DFT results

| Compound | Space group | Case | Functional | Remark | Result |
|---|---|---|---|---|---|
| interstitial C near the interface of SiO2 on the polar faces of 4H-SiC | - | 0.6 Å into the amorphous SiO2 from interface 2, the C face, (000-1), of 4H-SiC against SiO2, bonded to 1 C + 2 O at charge +2, bonded to 1 C + 1 H + 1 O + 1 Si at charge -2, Fermi level at the VBM of 4H-SiC, against graphite | HISS | one site in one model; not checked against measurements | defect formation energy in charge state +2 0.54 eV |
| amorphous HfO2 film on amorphous SiO2 | - | Si atom (bonded to 3 O at 1.73 to 1.74 Å; 1.8 Å from the defect's centre; 3.2 Å into the amorphous SiO2 from the interface) at an O vacancy (charge -2; 3.1 Å into the amorphous SiO2 from the interface) in a stack | DFT-HSE06 | one small model of the interface | Si IAO charge (ground state) 0.85 e |
| Cu2O(100) with 5.6 bridging OH per nm² (a model of copper's native oxide) | - | reaction O-H* + Ru(tmm)(CO)3 → O-Ru(CO)3(tmm·H)* (Ru(tmm)(CO)3 = tricarbonyl(trimethylenemethane)ruthenium) at a full inhibitor layer of bis(dimethylamino)dimethylsilane (bound by SiMe2(NMe2)2 + H* → SiC4H12N* + C2H7N; 1.4 per nm²), 1.43 nm² cell, gas at 10 Pa | transition-state theory on r2SCAN+rVV10 | not checked against measurements; with estimated vibrations | base-10 logarithm of the Arrhenius A factor for reaction from the adsorbed precursor state in s⁻¹ at 250 °C 12.9; decadic logarithm of the rate coefficient in s⁻¹ for reaction out of the adsorbed state at 250 °C 0.3 |
| Se-substitutional O in freestanding ML 2H-WSe2 | - | - | DFT-HSE06 | such sites, shapes and spins missed their lab check | total spin magnetization for charge state 0 0.0 Bohr magnetons; nearest-neighbour O–W distance in charge state 0 2.06 Å; Bader charge on O (q = 0) -1.17 e |
| the reaction Al(N(CH3)2)3* + TiF4* → Al(N(CH3)2)3F* + TiF3* on Al-terminated Al3Ti(110) | - | - | optB88-vdW//rev-vdW-DF2 | this method puts whole depositions too far uphill | reaction energy relative to isolated adsorbed species, without coadsorbate interactions 0.75 eV |
| amorphous SiO2 with 4.1 OH per nm² | - | reaction O-H* + HfCpCl3 → O-Hf(C5H5)Cl2* + HCl (HfCpCl3 = trichloro(cyclopentadienyl)hafnium) at a full inhibitor layer of bis(dimethylamino)dimethylsilane (bound by SiMe2(NMe2)2 + H* → SiC4H12N* + C2H7N; 2.1 per nm²), less one molecule per cell,, 1.45 nm² cell | ωB97M-V//r2SCAN+rVV10 | not checked against measurements; one patch of a glass that a learned potential made; the reference layer relaxed to a lower form; the slab has a lower form | transition-state energy relative to the separated reactants -0.17 eV; barrier height measured from the adsorbed state 0.63 eV; change in transition-state energy on inhibition, inhibited minus uninhibited, most favourable site on each surface 0.17 eV; ΔEr for forming the adsorbed products from the non-interacting reactants -0.60 eV; energy of the separated products relative to the separated reactants -0.29 eV |
| O vacancy near the amorphous SiO2/amorphous InGaZnO4 interface | - | 4.2 Å into the amorphous InGaZnO4 from interface 1, at a site bonded to 1 Ga + 2 In | HISS | one site in one model; a nearby site is lower; a lower state of another sort isn't counted; not converged with the cell's size; a lower structure may be missing; the same calculation in HSE06 missed its lab check | effective correlation energy U_eff at charge state +1 -0.53 eV |
| strontium- and germanium-codoped wurtzite GaN, with 8.33% and 8.33% of cation sites occupied, respectively | - | stress-free, one quasi-random Ga40Sr4Ge4N48 cell | r2SCAN+rVV10 | this method missed its lab check | high-frequency relative permittivity ε∞ perpendicular to c 5.67; high-frequency dielectric constant parallel to the c axis 5.83 |
| gaseous SiMe3(OCH2CF3)⁺ | - | doublet, cation of: trimethyl(2,2,2-trifluoroethoxy)silane | ωB97X-D3(BJ) | - | Si Hirshfeld charge 0.55 e; least positive Hirshfeld charge on one methyl ligand 0.05 e; most positive methyl ligand charge (Hirshfeld) 0.30 e; Hirshfeld charge on the 2,2,2-trifluoroethoxo ligand 0.02 e; Hirshfeld spin population on the Si atom 0.15; lowest net spin Nα − Nβ on one Me ligand (Hirshfeld partitioning) 0.04 |
| amorphous SiO2 with one OH group per six Si atoms (Si36O75H6 model) | - | one HCl molecule | r2SCAN on r2SCAN+rVV10 geometries | not checked against measurements; the glass is a bond-switching model; in some cells the top is approximate, as no saddle converged, or a lower path may be missing | median of ETS − E_gas for permeation over 5 cells (TS: highest point of the easiest path through the glass, gas: free-gas reference state) 1.00 eV; median percolation barrier for diffusion through 5 glass cells, each measured from its deepest site 1.19 eV |
| RuAl | Pm-3m | in compression along [111], other stresses relaxed | DFT-r2SCAN | - | frequency of the softest non-translational phonon mode in a small supercell under 8% compressive strain (negative values denote imaginary modes) 2.50 THz; frequency of the softest non-translational phonon mode in a small supercell under 10% compressive strain (negative values denote imaginary modes) 1.73 THz |
| amorphous indium-zinc oxide (1:1 In:Zn) | - | O atom (bonded to 2 In and 2 Zn; 2.87 Å from the defect) at an O vacancy (charge 0; the missing O was bonded to 3 In and 1 Zn; nearest metals Zn at 1.9 Å, In at 2.1 Å, In at 2.2 Å, In at 2.7 Å and Zn at 3.3 Å) | HSE06 on r2SCAN geometries | such values missed their lab check; a learned potential made the glass; the structure isn't a minimum in HSE06; it may ionize in a larger cell | ¹⁷O QCC (C_Q) 1.07 MHz |
| amorphous Si2N2O with 1.7 NH2, 3.4 OH and 3.4 NH per nm² | - | etch step (*NH)2(*O)SiF + HF(g) → (*NH)(*O)SiF2 + *NH2 (HF breaking the Si-N back bond), at the Si that starts bonded to F at 1.59, O at 1.64, N at 1.69 and N at 1.71 Å, whose 1.71 Å bond breaks, 1.18 nm² cell | HSE06-D3(BJ)//r2SCAN+rVV10 | not checked against measurements; one patch of a glass that a learned potential made; one site of one small amorphous model; the surface is metastable, as it has a lower form | pre-reaction adsorption energy (negative = favorable) -0.61 eV |
| Hf0.5Zr0.5O2:Mg (9.38 cat%) in the monoclinic P21/c phase with compensating V_O on 4.69% of sites | - | stress-free, one quasi-random Zr15Hf14Mg3O61 cell | r2SCAN+rVV10 | - | ρ 7.413 g/cc; effective polar phonon frequency 346 cm^-1 |
| a Si dangling bond (backed by three O) near the interface of SiO2 on Si(001) (model 2) | - | 2.6 Å into the amorphous SiO2 from interface 1, total charge 0, reaction: Si• + H2 → Si-H + H | r2SCAN+rVV10 | one path at one site in one model; the reactants have a lower arrangement; the same calculation in HSE06 missed its lab check | ΔE‡ (forward) 0.40 eV |
| antipolar Pbca-HfO2 with 6.25% of the host cations replaced by iron and 1.56% of the oxygen sites left vacant to compensate | - | stress-free, one quasi-random Hf30Fe2O63 cell | DFT (LDA) | not checked against measurements | shortest pseudocubic lattice parameter 4.942 Å; intermediate edge length of the pseudocubic cell 5.004 Å; longest pseudocubic lattice parameter 5.159 Å |
| gas-phase reaction PEt3 + HF → PEt2F + C2H6 | - | - | transition-state theory on ωB97M-V//PBE0-D3(BJ) | not checked against measurements; the barrier from the reactants' complex may be much higher | common logarithm of the pseudo-unimolecular rate constant in s⁻¹ at 200 °C with the co-reactant at 100 Pa -23.7; common logarithm of the pseudo-unimolecular rate constant in s⁻¹ at 300 °C with the co-reactant at 100 Pa -19.0; common logarithm of the pseudo-unimolecular rate constant in s⁻¹ at 400 °C with the co-reactant at 100 Pa -15.7 |
| h-BN | P63/mmc | interstitial Ru | r2SCAN+rVV10 with HSE06 band edges | a lower state may be missing | max. stable charge state q 2 e; lower end of the stable charge-state range -2 e |
| amorphous gallium-zinc oxide (1:1 Ga:Zn) | - | Zn atom (with a share of the trapped electrons; neighbours O at 1.99 and 2.01 Å; nearest metal Ga at 2.41 Å; 2.21 Å from the defect) at an O vacancy holding one H (charge -1; as H on metal; the missing O was bonded to 2 Ga and 2 Zn; nearest metals Zn at 1.9 Å, Ga at 2.1 Å, Ga at 2.1 Å, Zn at 2.2 Å and Zn at 3.2 Å) | r2SCAN ΔSCF | not checked against measurements; a learned potential made the glass; metals trap two of the electrons, and in HSE06 such forms are almost never as stable as charge +1; without the cell's charged background, about 0.2 eV higher per unit of positive charge | Zn 2p core-level shift (CLS) from the mean Zn binding energy in the pristine film 0.26 eV |
| free-standing (001) slab of tetragonal (P42/nmc) ZrO2 with 6 cation layers | - | indexed on a 3.6 × 3.6 × 5.2 Å cell, 2×1 cell, bare | one-shot HSE06 on r2SCAN+rVV10 orbitals and geometries | not checked against measurements; the k-mesh can miss a band edge | ionization energy averaged over both surfaces 8.37 eV; average electron affinity (EA) of the top and bottom surfaces 3.24 eV; calculated energy gap (counting any surface states) 5.13 eV |
| transfer of the cyclo[C(CHCH3)CHCHCHCH] ligand from Rh(cyclo[C(CHCH3)CHCHCHCH])(chd)* to the Rh(111) surface, leaving Rh(chd)* | - | chd: 1,3-cyclohexadiene | harmonic transition-state theory on RPBE//rev-vdW-DF2 | the barrier may be far too high, as the path may not begin at the reactant's lowest pose; the saddle is mainly another motion than the bond's breaking | log10 k_fwd (s⁻¹) at 200 °C 5.0; log10 k_fwd (s⁻¹) at 300 °C 6.4; log10 k_fwd (s⁻¹) at 400 °C 7.4; lg(k_rev/s⁻¹) at 300 °C, site-normalised, unit coverages -3.9 |
| gas-phase reaction TaF5 + H2O2 → Ta(OOH)F4 + HF | - | - | transition-state theory with Eckart tunneling on PBE0-D3(BJ)//ωB97X-D3(BJ) | the same calculation in ωB97M-V missed its lab check on rates | log₁₀[k∞(100 °C)/(cm³ molec⁻¹ s⁻¹)] -16.5; log₁₀[k∞(200 °C)/(cm³ molec⁻¹ s⁻¹)] -15.9; log₁₀[k∞(300 °C)/(cm³ molec⁻¹ s⁻¹)] -15.5; log₁₀[k∞(400 °C)/(cm³ molec⁻¹ s⁻¹)] -15.2 |
| SnO2 in its rutile form | - | stress-free, space group P42/mnm, the ideal rutile cell's axes a ≤ b | r2SCAN+rVV10 | not checked against measurements; from finite fields, so perhaps 2-3% low | electronic contribution to the permittivity along a 3.21; bb component of the electronic dielectric tensor 3.21; high-frequency dielectric constant along c 3.59 |
| β-Si3N4(0001) with 6.0 OH/nm² and 6.0 NH/nm² | - | full inhibitor layer of butanal (bound by butanal + H* → C4H9O*), 1.50 nm² cell, 6.0 molecules per nm² | r2SCAN+rVV10 | the slab has a lower form; this layer may not form | diameter of the largest hole left once the weakest-bound molecule is removed 2.1 Å; projected vdW area of the molecules per unit surface area, overlaps counted once 1; largest opening diameter 0.3 Å; average height of each molecule's highest atom above the surface 5.5 Å |
| wurtzite GaN with B on 25% of the cation sites | - | stress-free, one quasi-random Ga36B12N48 cell | r2SCAN+rVV10 | not checked against measurements | static dielectric tensor component ε11 = ε22 at constant strain (3 ∥ c) 9.98; static dielectric tensor component ε33 at fixed strain 12.12 |
| aniline adsorbed on Si(100)-(2×1), with one F on each dimer atom | - | coverage 0.85 per nm², intact | r2SCAN+rVV10 | - | Q_Bader(adsorbate), net 0.08 e; adsorption-induced vacuum level shift -0.39 eV |
| Nb substituting for one Al atom in the top layer of Al/Ir-terminated IrAl(110) | - | - | r2SCAN+rVV10 on rescaled rev-vdW-DF2 geometries | the same calculation in rev-vdW-DF2 missed its lab check on pure metals | E_sub (Nb replacing Al, solid Nb and Al as references) 0.90 eV; energy of the impurity at this site relative to the same kind of site 4.4 Å deep (negative means more stable here) -0.90 eV |
| 4H-silicon carbide | - | Zr at the C position, 4H polytype, quasi-cubic (k) C site, charge +1, 1 unpaired electron, Zr relaxed off the site, no free-carrier scattering, 1e20 defects/cm³ | HSE06 (partly with r2SCAN force constants) + T-matrix and Boltzmann transport | the same calculation in r2SCAN missed its lab check on dopants that give free carriers; the defect's scattering is probably a little low; leaves out scattering by the defect's spin or reorientation; from a small supercell, whose images affect the defect strongly | average rate of phonon scattering by defects at 2 THz from bond-stiffness changes alone 0.32 ns⁻¹; average rate of phonon scattering by defects at 3 THz from bond-stiffness changes alone 1.7 ns⁻¹; average rate of phonon scattering by defects at 4 THz from bond-stiffness changes alone 5.9 ns⁻¹; average rate of phonon scattering by defects at 6 THz from bond-stiffness changes alone 71 ns⁻¹; average rate of phonon scattering by defects at 8 THz from bond-stiffness changes alone 230 ns⁻¹; average rate of phonon scattering by defects at 12 THz from bond-stiffness changes alone 230 ns⁻¹ |
| clean tungsten (110) surface | - | reaction Hf(NMe2)4 → C8H23HfN4* + H* (by C-H scission; Hf(NMe2)4 = tetrakis(dimethylamido)hafnium) at a full inhibitor layer of methanesulfonic acid (bound by MeSO3H → CH3SO3* + ½ H2; 6.1 per nm²), less one molecule per cell,, 1.48 nm² cell, gas at 10 Pa | transition-state theory on rev-vdW-DF2//r2SCAN+rVV10 | not checked against measurements; a lower path may exist; an unconfirmed saddle; the inhibitors move aside, over an unknown barrier; with estimated vibrations | decadic logarithm of the reaction probability per incident molecule at 250 °C -20.9 |
| clean molybdenum (110) surface | - | MoOCl4 adsorbed on a full inhibitor layer of pyridine (bound by pyridine → C5H4N* + ½ H2; 4.6 per nm²), 1.54 nm² cell | transition-state theory on r2SCAN+rVV10 | not checked against measurements; each molecule is taken to wait as the bound ion; the adsorbed precursor is ionized, so this holds only at about one per cell; with estimated vibrations | Arrhenius activation energy of molecular desorption at 400 °C 2.71 eV; log10(ν_des / s⁻¹) for desorption of the intact molecule at 400 °C 16.6; log10 k_des (k_des in s⁻¹) for desorption of the intact molecule at 250 °C -9.5; log10 k_des (k_des in s⁻¹) for desorption of the intact molecule at 400 °C -3.7; log10 k_des (k_des in s⁻¹) for desorption of the intact molecule at 550 °C 0.0 |
| amorphous In-Ga-Zn-O (In:Ga:Zn = 2:1:2) | - | O atom (bonded to 1 In, 1 Ga and 2 Zn at 1.97 to 2.19 Å), defect-free, quenched sample 3 | DFT-r2SCAN | such values missed their lab check; a learned potential made the glass | ¹⁷O QCC (C_Q) 3.64 MHz; electric field gradient asymmetry parameter 0.36 |
| gaseous W(OH)4 | - | name: tetrahydroxotungsten | ωB97M-V//ωB97X-D3(BJ) | - | cation relaxation energy (E_relaxed − E_neutral geometry) -0.68 eV |